DFT results

Crystal & System & Method & Remark & Maximum uphill energy along the full pathway through desorption, from any state to any later one [eV] \\
\hline
β-Si3N4 (0001) surface with NH2 and NH densities of 6.0 and 6.0 nm⁻², respectively & reaction N-H* + N-SiHCl2* → (N)2SiHCl* + HCl (later ligand exchange; following N-H* + SiHCl3 → N-SiHCl2* + HCl; the grafted Si is bonded to one NH of the surface), periodic surface cell, 1.50 nm² & RPBE//r2SCAN+rVV10 & r2SCAN+rVV10 missed its lab check on barriers; a higher saddle may lie on the way; the path ends above the lowest product, and the step's own rise may be far lower; the saddle covers only a later part of the step & 1.64 \\